With r²SCAN+rVV10, we obtain for RbPb2Br5 [I4/mcm, tetragonal] a static dielectric constant of 29.1. Calculations on Co3InSnS2 [R-3m] with r²SCAN+rVV10 yield a static dielectric constant of 50.5. Calculations on LiClO2 [C2/m] with r²SCAN+rVV10 yield a static dielectric constant of 4.3. With r²SCAN, we obtain for Ba2MgF6 [P-3m1, trigonal] a static dielectric constant of 12.0.